Calculated properties

monoclinic zirconia, chlorine-for-oxygen substitution (Cl<sub>O</sub>), charge 0, spin 1/2, on the O site with 3 Zr at a mean 2.09 Å, about C1 symmetry, nucleus: Zr with 7 O at 2.03 to 2.32 Å, 4.02 Å from the atom with the most spin by PBEsol on HSE06 geometries (remark: hardly checked against measurements for such a metal; much of the isotropic part may be the PAW potential's error; the isotropic part is numerically unsure by about 3 MHz; the orbital term is left out, and may be large; the isotropic part lacks core polarization) -> isotropic ⁹¹Zr hyperfine coupling a 4.96 MHz